CaRhN (P42/mmc, No. 131) was studied in r2SCAN+SOC, where its DOS within ~0.4 eV of EF equals 0.395 states/eV per atom.
Mn substituting for Si in 1T-SiTe2 (P-3m1) (1 in 9) was studied in rMS-RPBEl (remark: doubtful), where its DOS within ~0.4 eV of EF equals 0.339 states/eV per atom and its net spin magnetization integrated over the cell equals 2.667 μ_B.
A neutral missing sulfur atom (6-fold site) in ikunolite (Bi4S3) (R-3m, No. 166) (supercell of 28 atoms) was studied in rVV10, where its DOS within ~0.4 eV of EF equals 0.313 states/eV per atom.
Within r2SCAN+D3(BJ), NbTi2C3 (P-3m1, No. 164) is found to have a DOS within ~0.4 eV of EF of 0.253 states/eV per atom.
Within WC, aluminum replacing silicon in Mg3Si2 (P4/mbm, No. 127) (on 1 of 16 sublattice sites) is found to have a DOS within ~0.4 eV of EF of 0.276 states/eV per atom.
Zirconium replacing titanium (next to 3 Se and 3 Te) in Ti2Pd3Te8Se2 (P3m1, No. 156) (on 1 of 6 sublattice sites) was studied in r2SCAN+D3(BJ), where its DOS within ~0.4 eV of EF equals 0.543 states/eV per atom.
Pb substituting for Ti in corundum-type Ti2O3 (R-3c) (1 in 16) was studied in DFT-LDA, where its DOS within ~0.4 eV of EF equals 0.534 states/eV per atom.
Gallium replacing aluminum in Sc3Pt2Al (C2/m, No. 12) (on 1 of 6 sublattice sites) was studied in r²SCAN, where its DOS within ~0.4 eV of EF equals 0.574 states/eV per atom.
Within r2SCAN+SOC, Ca2LaIn9 (P4/mmm, No. 123) is found to have a DOS within ~0.4 eV of EF of 0.472 states/eV per atom.
La2AuZnSi2 (P-6m2, No. 187) was studied in GGA-PBEsol, where its DOS within ~0.4 eV of EF equals 0.691 states/eV per atom.
Neutral carbon at an interstitial site in PdNi3Ga3Al (R3, No. 146) (supercell of 32 atoms) was studied in GGA-PBEsol, where its DOS within ~0.4 eV of EF equals 0.261 states/eV per atom.
A neutral Rh vacancy in Hf2TiRh2NiAl3 (Amm2) (27-atom cell) was studied in GGA-PBEsol, where its DOS within ~0.4 eV of EF equals 0.613 states/eV per atom.